Calculated properties

Crystal, Space group, System, Theory, Remark, Highest-frequency Γ mode without LO–TO splitting [cm^-1]
hexagonal Zr4InGeN2, P-6m2, -, PET-OMat-S (machine-learned potential), without LO-TO splitting, 494
tetragonal TaSi, I4_1md, -, HSE12s, without LO-TO splitting, 395
hexagonal Ba2Mg2As2O, P6_3/mmc, -, r2SCAN, without LO-TO splitting, 577
TiPtSi, F-43m, +1% biaxial strain in the (001) plane, PBEsol, without LO-TO splitting, 302
hexagonal Fe3Zn, P-6m2, -, MACE-MPA-0 (machine-learned potential), without LO-TO splitting, 187
Hf2SiO, P63/mmc, +1.5% biaxial strain in the (0001) plane, PET-OMat-S (machine-learned potential), without LO-TO splitting, 383
cubic RhRu, Pm-3m, on the lattice of RhAl, HSE12, without LO-TO splitting, 180
δ-Pd2Al3, P-3m1, -, HSE12s, without LO-TO splitting, 337
monoclinic In2GaAlSb4, Pm, -, PET-MAD-S 1.6 (machine-learned potential), without LO-TO splitting, 303
cubic BaSrZnWO6, F-43m, -, r2SCAN, without LO-TO splitting, 841
trigonal SrBe2P2, P-3m1, -, PBEsol, without LO-TO splitting, 518
GaInAsSb, Pmm2, -, PET-OMAD-S (machine-learned potential), without LO-TO splitting, 219
FePt, P4/mmm, on the lattice of TaPt, LDA, without LO-TO splitting, 136
MgHg3Te4, Amm2, on the lattice of CdHg3Te4, PET-OMat-S (machine-learned potential), without LO-TO splitting, 229
cubic TiNH, F-43m, -, HSE12, without LO-TO splitting, 1173
monoclinic LuSbI6, C2, "+2% biaxial strain in the (001) plane, other dimensions held", HSE06+D3(BJ), without LO-TO splitting, 162
tetragonal MgCd2HgS4, I-42m, -, PET-OMat-S (machine-learned potential), without LO-TO splitting, 328
rhombohedral YZrAs2, R-3m, on the lattice of YZrP2, r2SCAN, without LO-TO splitting, 267
NbRh5, Cmmm, -, HISS, without LO-TO splitting, 273
tetragonal cadmium gallium oxide (CdGa2O4), P-42m, -, LDA, without LO-TO splitting, 716
cubic Be3ZnSe4, P-43m, at 10 GPa, optB88-vdW, without LO-TO splitting, 606
NiAgCu2, I-4m2, -, MACE-MPA-0 (machine-learned potential), without LO-TO splitting, 219
LuMoN3, Cmcm, on the lattice of BiMoN3, r2SCAN, without LO-TO splitting, 881
HfNi4Au, F-43m, -, PBEsol, without LO-TO splitting, 384